Simulation summary

Crystal & Symmetry & Method & Density-of-states mass of the holes in HSE06 [mₑ] \\
\hline
CdAu2SnTe2Se2 & C2 & HSE06 with spin-orbit coupling where it matters, at 300 K & 0.83 \\
chalcopyrite CuBS$_{2}$ & - & HSE06 with spin-orbit coupling where it matters, at 300 K & 0.89 \\
ordered CuInTe$_{0.5}$S$_{1.5}$ & C2 & HSE06 with spin-orbit coupling where it matters, at 300 K & 0.77 \\
half-Heusler SnNiTi & F$\bar{4}$3m & HSE06 with spin-orbit coupling where it matters, at 300 K & 3.86 \\